Crystal, Symmetry, Case, Functional, Result
SrCu2GeSb2, P-3m1, "+2% biaxial strain in the (0001) plane, other dimensions held", TM, D(E) averaged from about 0.2 eV below to about 0.2 eV above EF 0.140 states/eV per atom
tetragonal BaAl₂ZrO₆, P4/mmm, under 10 GPa pressure, LAK, V/N 10.2 Å^3/atom
Pb3ZnSTe3, R3m, -, LDA, electron band mass 0.46 m_e
K2CaCd2Te4, C2/m, -, r²SCAN, computed E_gap 1.75 eV
trigonal ordered CuGa₀.₅Al₀.₅O₂, P3̄m1, -, r²SCAN, V/N 10.4 Å^3/atom
Cu2GaVS4, I-4, -, r²SCAN, electron band mass 1.75 m_e
monoclinic La₂YScO₆, P2₁/c, -, HSE06, length of lattice vector a 5.757 angstrom; unit-cell edge length b 5.944 angstrom; c-axis lattice parameter 10.08 angstrom; mass density 5.932 g/cm3; mean nearest-neighbour distance 2.182 angstrom; angle between the a and c axes of the conventional cell 124.5 degrees
Cd3Be2Se4Te, R3m, -, HISS+SOC, V/N 24.9 Å^3/atom